BaMn2C2 (I4/mmm) by GGA-PBEsol => lattice parameter a 3.561 Å, lattice constant c 11.19 Å, D_calc 6.347 g/cc, nearest-neighbor distance averaged over all atoms 2.189 Å, minimum distance between any two atoms 1.919 Å